Simulation summary

1. HfNbO4 (hafnium niobium oxide) [C2/m], (20-1) surface plane: DFT (r2SCAN) surface energy 1.06 J/m2
2. SrPr7Ni8Bi8 intermetallic [F-43m]: hybrid DFT (HSE06) (remark: 4f levels left out) calculated band gap 0.00 eV
3. Cr3Ir intermetallic [Pm-3n]: DFT (r2SCAN) shear modulus 108 GPa, Young's modulus 266 GPa
4. Mg7PtMo16O32 (magnesium platinum molybdenum oxide) [P1]: r²SCAN+U bulk modulus 153 GPa
5. Ba2MgGe2O7 [P-421m], (101) surface: DFT (r2SCAN) surface energy 0.87 J/m2
6. RbInO [C2/m]: r²SCAN+rVV10 magnetic moment 0.00 μB/atom
7. Cu7Ge [P21/m], (20-1) surface: DFT (r2SCAN) work function 4.55 eV
8. HfZr16Si7 [I422]: DFT (r2SCAN) volume 19.9 Å³/atom
9. HfZr2N (hafnium zirconium nitride) [C2221]: DFT (r2SCAN) mean surface energy of the equilibrium shape 2.06 J/m², flatness of the equilibrium shape 1.02, elongation of the equilibrium shape 1.1, sphericity of the equilibrium shape 0.96, formation energy of a 5 nm particle -0.752 eV per atom
10. titanium monoarsenide [P63/mmc], silicon in an interstitial position: DFT (r2SCAN) volume that one added Si atom takes up 11.9 Å³, change of the cell's net moment with one Si atom added 0.00 μB
11. ThCo2B2 (thorium cobalt boride) [I4/mmm]: DFT (r2SCAN) calculated band gap 0.00 eV
12. SnSiO3 [R-3]: r²SCAN+rVV10 formation energy -2.37 eV/atom
13. vanadium antimonate(332) surface [I41md]: DFT (r2SCAN) surface energy 0.73 J/m2
14. CdBe4Te5 (cadmium beryllium telluride) [I-4m2], substitutional indium on the cadmium site: r²SCAN+rVV10, against HSE06's band edges defect's donor level, below the conduction-band bottom 0.86 eV, defect's acceptor level, above the valence-band top 1.71 eV, defect's deepest level, from the nearer band edge 0.86 eV
15. Cu12AuO4(PO4)3 [Cm]: DFT (r2SCAN) (remark: the magnetic order is undecided) magnetic moment 0.12 μB/atom
16. ZrWO4 (zirconium tungsten oxide) [P-1], (1-11) surface plane, against: TiO2: r²SCAN+rVV10 semilocal ionisation energy 4.85 eV, semilocal electron affinity 4.08 eV